According to r²SCAN+SOC, Mo5 Nb4 Ti1(110) (space group P4/mmm) (9.0 Å thick) has an electronic density of states near the Fermi level (within about 0.2 eV) of 0.940 states/eV per atom.

According to r²SCAN, Pt1 Rh1 Ti1 Zn1(100) (space group I$\bar{4}$m2) (10.0 Å thick) has an electronic density of states near the Fermi level (within about 0.2 eV) of 0.725 states/eV per atom.

According to vdW-DF-cx, the (110) surface of Sc4AsSe4 (space group I4/m) (6.0 Å film) has an electronic density of states near the Fermi level (within about 0.2 eV) of 0.644 states/eV per atom.

According to optPBE-vdW, a (10-10) film of La3Bi2Se (about 12 Å thick (on the ordered crystal's own axes), with Sb for the outermost Bi) has an electronic density of states near the Fermi level (within about 0.2 eV) of 0.804 states/eV per atom.